Y3AgAu (Cmcm) was studied in r2SCAN, where its Y 4d partial density of states at the Fermi level per eV per Y atom equals 0.65, its Ag 4d partial density of states at the Fermi level per eV per Ag atom equals 0.052 and its Au 5d partial density of states at the Fermi level per eV per Au atom equals 0.064.